W-Fe compound W3Fe (R-3m, rhombohedral) / r²SCAN / volume 14.9 Å³ per atom
Mn3Bi2O8 (manganese bismuth oxide) (Cmce, orthorhombic) / PBE+U / volume 13.1 Å³ per atom